Compound  Symmetry  System  Theory  Strain energy per atom [meV atom⁻¹]  Average in-plane stress (tensile positive) [GPa]
KLiHI  P4mm  +3% isotropic strain within the (100) plane  PBE+D3(BJ)  6.904  1.312
Mg₅Zn₂O₇  C2/m  +3% isotropic strain within the (100) plane  rigid-ion Morse (force field)  16.89  9.110